{"compound": "interstitial F atom beneath the Rh(100) surface", "system": "6 F adatoms per cell (10.4 nm⁻²), the most weakly bound one moved to its preferred subsurface site no deeper than 2.15 Å while the rest remain adsorbed", "method": "rev-vdW-DF2", "remark": "metastable, as a structure with another adatom moved lies lower", "h_F above the clean-surface top atomic plane [Å]": -0.28, "distance from the fluorine atom to its nearest rhodium neighbor [Å]": 2.04, "nearest F–F distance for the F atom [Å]": 2.43, "distance from F to its nearest F neighbor in the adlayer [Å]": 2.43, "Bader effective charge of F [e]": -0.62}
{"compound": "atomic F on the Co/Si-terminated CoSi(100) surface", "system": "1.3 F atoms/nm², most stable site", "method": "rev-vdW-DF2", "h_F above the clean-surface top atomic plane [Å]": 1.75, "distance from the fluorine atom to its nearest silicon neighbor [Å]": 1.66, "Bader effective charge of F [e]": -0.85}
{"compound": "transition state for F diffusion into Co/Si-terminated CoSi2(110)", "system": "F coverage 9.9 nm⁻² (8 per cell), least strongly bound atom between its lowest-energy surface and subsurface (depth ≤ 2.15 Å) sites, others stay on the surface", "method": "rev-vdW-DF2", "remark": "the layer reconstructs the surface, and other reconstructions may be lower; the saddle leads to a state with another adatom moved", "h_F above the clean-surface top atomic plane [Å]": -1.62, "distance from the fluorine atom to its nearest silicon neighbor [Å]": 1.71, "distance from the fluorine atom to its nearest cobalt neighbor [Å]": 1.95, "distance from F to its nearest F neighbor in the adlayer [Å]": 3.83, "Bader effective charge of F [e]": -0.89}
{"compound": "transition state for diffusion of F into the Si-terminated hexagonal MoSi2(10-11) surface", "system": "F coverage 5.6 nm⁻² (4 per cell), least strongly bound atom between its lowest-energy surface and subsurface (depth ≤ 2.15 Å) sites, others stay on the surface", "method": "rev-vdW-DF2", "remark": "the saddle leads to a state with another adatom moved", "h_F above the clean-surface top atomic plane [Å]": -2.11, "distance from the fluorine atom to its nearest silicon neighbor [Å]": 1.74, "distance from the fluorine atom to its nearest molybdenum neighbor [Å]": 2.05, "distance from F to its nearest F neighbor in the adlayer [Å]": 4.01, "Bader effective charge of F [e]": -0.96}
{"compound": "interstitial F in the subsurface of Ni/Si-terminated NiSi(010)", "system": "b shortest, c longest (b < a < c), F layer of 5.2 nm⁻², 3 per cell, least tightly bound atom in the most stable site at depth ≤ 2.15 Å, with the others still on the surface", "method": "rev-vdW-DF2", "remark": "a host atom moved far off its site; metastable, as a structure with a displaced host atom lies lower", "h_F above the clean-surface top atomic plane [Å]": -1.61, "distance from the fluorine atom to its nearest silicon neighbor [Å]": 1.69, "distance from F to its nearest F neighbor in the adlayer [Å]": 4.48, "Bader effective charge of F [e]": -0.91}
{"compound": "interstitial F in the subsurface of Al-terminated Al3Ti(110)", "system": "4 F adatoms per cell (5.7 nm⁻²), the most weakly bound one moved to its preferred subsurface site no deeper than 2.15 Å while the rest remain adsorbed", "method": "rev-vdW-DF2", "h_F above the clean-surface top atomic plane [Å]": -1.75, "distance from the fluorine atom to its nearest aluminum neighbor [Å]": 1.89, "distance from the fluorine atom to its nearest titanium neighbor [Å]": 2.21, "distance from F to its nearest F neighbor in the adlayer [Å]": 4.61, "Bader effective charge of F [e]": -0.96}
{"compound": "transition state for diffusion of F into the Al-terminated γ-TiAl(110) surface", "system": "indices of the four-atom cell, the most weakly bound atom of an adsorbed layer of 10.2 F atoms/nm² (7 per cell), with the others left on the surface, between its most stable site on the surface and that up to 2.15 Å deep", "method": "rev-vdW-DF2", "h_F above the clean-surface top atomic plane [Å]": -2.34, "distance from the fluorine atom to its nearest aluminum neighbor [Å]": 1.84, "distance from the fluorine atom to its nearest titanium neighbor [Å]": 2.15, "distance from F to its nearest F neighbor in the adlayer [Å]": 2.46, "Bader effective charge of F [e]": -0.96}